We ran r2SCAN on cubic GaAs (gallium monoarsenide) in No. 216 ([111] compression with full transverse and shear relaxation) and found that its distance between the Ga-As neighbours that the load stretches most (at 0% compressive strain) is 2.455 Å, its distance between the Ga-As neighbours that the load stretches most (at 0.8% compressive strain) is 2.453 Å, its distance between the Ga-As neighbours that the load stretches most (at 2% compressive strain) is 2.451 Å, its distance between the Ga-As neighbours that the load stretches most (at 4% compressive strain) is 2.447 Å, its distance between the Ga-As neighbours that the load stretches most (at 6% compressive strain) is 2.445 Å and its distance between the Ga-As neighbours that the load stretches most (at 8% compressive strain) is 2.442 Å.